{"compound": "orthorhombic Mg3ScS4", "space_group": "Cmmm", "method": "PBEsol", "formation energy [eV/atom]": -1.55}
{"compound": "trigonal GaPSiS", "space_group": "P3m1", "method": "r2SCAN+rVV10", "formation energy [eV/atom]": -0.47}
{"compound": "orthorhombic AuInSSe", "space_group": "I212121", "method": "r2SCAN", "remark": "doubtful: this method may have relaxed the cell to another structure than the given one", "formation energy [eV/atom]": -0.40}
{"compound": "rhombohedral Pb7Se6Te", "space_group": "R3m", "method": "r2SCAN+SOC", "remark": "doubtful: it includes the strain energy of another functional's geometry", "formation energy [eV/atom]": -0.39}
{"compound": "Nb3V2Ge", "space_group": "Cmmm", "method": "revTPSS", "remark": "doubtful: it includes the strain energy of another functional's geometry", "formation energy [eV/atom]": -0.18}
{"compound": "Ca4Nb2Se9", "space_group": "P63/m", "method": "PBEsol", "formation energy [eV/atom]": -1.25}
{"compound": "Ti6O", "space_group": "Cmmm", "method": "PBEsol", "formation energy [eV/atom]": -0.86}
{"compound": "cubic AgGa7", "space_group": "Fm-3m", "method": "LDA", "formation energy [eV/atom]": 0.02}
{"compound": "triclinic Au2CdGeSe2S2", "space_group": "P1", "method": "r2SCAN", "formation energy [eV/atom]": -0.34}
{"compound": "cubic Ba2ZnIn", "space_group": "Fm-3m", "method": "PBEsol", "formation energy [eV/atom]": -0.28}
{"compound": "triclinic MnPtSe4", "space_group": "P-1", "method": "r2SCAN+rVV10", "formation energy [eV/atom]": -0.54}
{"compound": "Ni2AuSn2", "space_group": "P3m1", "method": "BLYP", "formation energy [eV/atom]": 0.01}
{"compound": "hexagonal Ru5Ir", "space_group": "P-62m", "method": "HSE06", "formation energy [eV/atom]": -0.04}
{"compound": "orthorhombic WRuCu2", "space_group": "Ama2", "method": "r2SCAN+D3(BJ)-ATM", "formation energy [eV/atom]": 0.24}
{"compound": "rhombohedral VFe4AlSi2", "space_group": "R-3m", "method": "PBEsol", "formation energy [eV/atom]": -0.63}
{"compound": "monoclinic LuAlTa2O8", "space_group": "P2/m", "method": "r2SCAN+rVV10", "formation energy [eV/atom]": -3.32}
{"compound": "orthorhombic ordered Ge0.6Si0.4", "space_group": "Imm2", "method": "PBEsol", "formation energy [eV/atom]": 0.02}
{"compound": "tetragonal MgCu2HfTe4", "space_group": "I-42m", "method": "PBEsol", "formation energy [eV/atom]": -0.35}
{"compound": "Ti2S3Se", "space_group": "Pm", "method": "PET-MAD-S 1.6 (machine-learned potential)", "remark": "doubtful: it includes the strain energy of another functional's geometry", "formation energy [eV/atom]": -1.48}
{"compound": "Zr3CuZn2", "space_group": "P4mm", "method": "r2SCAN", "formation energy [eV/atom]": -0.18}
{"compound": "tetragonal K2CrH5", "space_group": "P4/mmm", "method": "HSE06", "remark": "doubtful: it includes the strain energy of another functional's geometry", "formation energy [eV/atom]": -0.24}
{"compound": "orthorhombic Hg3STe2", "space_group": "Cmc21", "method": "optPBE-vdW", "formation energy [eV/atom]": -0.08}
{"compound": "hexagonal Be5Ti", "space_group": "P6/mmm", "method": "MS2", "formation energy [eV/atom]": -0.19}
{"compound": "tetragonal SrAl2Te4", "space_group": "I422", "method": "r2SCAN", "formation energy [eV/atom]": -1.01}